Simulation summary

Compound, Space group, Method, Remark, Electron band mass [m_0]
monoclinic InAl2P2Sb, Cm, DFT (LDA), doubtful, 0.34
monoclinic ZnCd5S4Se2, Cm, r²SCAN+D4, -, 0.14
MgSiAs2, Pna21, optB88-vdW, -, 0.11
monoclinic In3Al3P5Bi, Cm, PBEsol+D3, -, 0.14